formula & space group & case & functional & mean outward relaxation of the nearest neighbours around the defect [Å] & largest displacement magnitude among host-lattice atoms [Å] \\
\hline
ordered Zr0.5Ti0.5O2 & P2/c, #13 & neutral O vacancy defect (next to 1 Ti and 2 Zr), 36-atom cell & GGA-PBEsol & 0.021 & 0.133 \\
Cd3SSeTe & P3m1, #156 & neutral Te-on-S antisite (site 2 of 2), 36-atom cell & GGA-PBE & 0.220 & 0.293 \\
ZrTa4C5 & C2/m, #12 & neutral C vacancy defect (next to 6 Ta), 30-atom cell & GGA-PBE & 0.093 & 0.101 \\
HfZrTi2O8 & P2 & neutral O vacancy (site 1 of 4), 24-atom cell & r²SCAN & 0.053 & 0.123 \\
NiAs-type PtSn & P63/mmc & neutral Sn vacancy, 32-atom cell & r²SCAN & 0.056 & 0.077 \\
Ta6NbRu5Cu2 & Pm, #6 & neutral Ru vacancy defect (site 1 of 5), 28-atom cell & GGA-PBEsol & -0.037 & 0.419 \\
SnGe3Si2N8 & Pm & neutral N vacancy (site 1 of 8), 28-atom cell & r²SCAN & -0.123 & 0.608 \\
ordered TaSe1.5S0.5 & P3m1, #156 & neutral S vacancy defect, 24-atom cell & PBE+D3(BJ) & -0.070 & 0.104 \\
ordered GeTe0.25Se0.75 & R3m, #160 & neutral Ge vacancy defect (3-fold site), 32-atom cell & GGA-PBEsol & 0.104 & 0.156 \\
ordered Mg0.5Zn0.5O & P3m1, #156 & neutral Zn vacancy defect, 36-atom cell & GGA-PBE & 0.238 & 0.285 \\
ordered Zr0.4Ti0.6N & R-3m, #166 & neutral Ti vacancy defect (site 1 of 2), 40-atom cell & GGA-PBEsol & 0.086 & 0.098 \\
YIn2N3 & P-3m1, #164 & neutral N vacancy defect (next to 6 In), 24-atom cell & GGA-PBEsol & -0.001 & 0.010 \\
ordered Ge0.125Si0.875 & P-43m, #215 & neutral Si vacancy defect (next to 1 Ge and 3 Si), 32-atom cell & GGA-PBE & -0.115 & 0.293 \\
ordered Zr0.25Ti0.75Si2 & Amm2, #38 & neutral Si vacancy defect (next to 2 Si, 4 Ti and 2 Zr), 36-atom cell & r²SCAN & -0.062 & 0.503 \\
TiZrN2 & P4/mmm & neutral N vacancy (next to 2 Ti and 4 Zr), 32-atom cell & r²SCAN & 0.037 & 0.091 \\
FeVTe4 & P-6m2, #187 & neutral Te vacancy defect (next to 3 Fe), 24-atom cell & rev-vdW-DF2 & 0.393 & 1.506 \\
La2RuFeSi2 & P-4m2, #115 & neutral Fe-on-La antisite, 24-atom cell & GGA-PBE & -0.023 & 0.138 \\
HfN & P63/mmc, #194 & neutral Hf vacancy defect, 36-atom cell & r²SCAN & 0.105 & 0.108 \\
Sr2ZrSnO6 & I4/m, #87 & neutral Sr-on-Zr antisite, 40-atom cell & GGA-PBE & 0.206 & 0.318 \\
orthorhombic PdSe2 & - & neutral Se-on-Pd antisite, 24-atom cell & rVV10 & 0.148 & 0.151 \\
WSSe & P3m1 & neutral S vacancy (site 2 of 4), 36-atom cell & PBE+D3(BJ) & -0.043 & 0.044 \\
In2Ga2Al3P7 & I-4m2, #119 & neutral In-on-Ga antisite, 28-atom cell & GGA-PBEsol & 0.132 & 0.141 \\
Cs3BiSbBr9 & P3m1, #156 & neutral Br vacancy defect (next to 1 Sb), 28-atom cell & GGA-PBE & -0.288 & 0.513 \\
Sr2HfSnO6 & C2/m, #12 & neutral Sr vacancy defect, 30-atom cell & r²SCAN & 0.236 & 0.260 \\
NbRu3O8 & Cmmm & neutral Ru vacancy (site 1 of 2), 24-atom cell & GGA-PBE & 0.172 & 0.300 \\
CaPbF4 & R-3m, #166 & neutral Ca vacancy defect, under -1% of biaxial strain in the (0001) plane ({111} on the underlying cubic axes), 24-atom cell & GGA-PBEsol & 0.418 & 0.477 \\
SnGeSi2O8 & Pmmm, #47 & neutral Ge-on-Si antisite (site 2 of 2), 36-atom cell & GGA-PBEsol & 0.072 & 0.093 \\
quaternary Heusler MnFeCoSi & - & neutral Mn vacancy defect, 32-atom cell & LDA & -0.080 & 0.092 \\
Si2CGe & P63mc & neutral Si vacancy (3-fold site), 32-atom cell & GGA-PBEsol & 0.060 & 1.870 \\
ilmenite CdSnO3 & R-3, #148 & neutral Sn vacancy defect, 40-atom cell & LDA & 0.186 & 0.315 \\
ordered Hf0.5Ti0.5Si2 & P2/c, #13 & neutral Ti vacancy defect, 24-atom cell & GGA-PBE & -0.038 & 0.173 \\
spinel MnRh2O4 & - & neutral Mn vacancy defect, 28-atom cell & r²SCAN & 0.148 & 0.149 \\